compound  symmetry  method  result
orthorhombic Cs2LiNbSe4 (cesium lithium niobium selenide)  No. 70  HSE06  theoretical minimum direct band gap 2.69 eV
monoclinic InB3O6  No. 5  r2SCANh  theoretical minimum direct band gap 5.43 eV; theoretical band gap with SOC 5.12 eV; theoretical density 3.39 g/cc; decomposition energy ΔE_d (compound minus competing phases) 42 meV atom⁻¹